Computed values

[ensemble Monte Carlo (on r2SCAN's valleys corrected by HSE06)] Sr₅P₈ [C2/m]: electron drift mobility in the field direction from Monte Carlo simulation at 600 K = 14 cm² V⁻¹ s⁻¹, ensemble-averaged electron energy at a field of 100 kV/cm and a lattice temperature of 600 K = 0.092 eV, mean electron velocity over the first 50 nm of travel (E = 100 kV/cm, T = 600 K) = 0.13 10⁷ cm/s, v_drift (electrons, F = 100 kV/cm, T = 600 K) = 0.13 10⁷ cm/s
[ensemble Monte Carlo (on r2SCAN's valleys corrected by HSE06)] Ba₃Sn₂O₇ [I4/mmm]: electron drift mobility in the field direction from Monte Carlo simulation at 600 K = 29 cm² V⁻¹ s⁻¹, ensemble-averaged electron energy at a field of 100 kV/cm and a lattice temperature of 600 K = 0.082 eV, mean electron velocity over the first 50 nm of travel (E = 100 kV/cm, T = 600 K) = 0.28 10⁷ cm/s, v_drift (electrons, F = 100 kV/cm, T = 600 K) = 0.29 10⁷ cm/s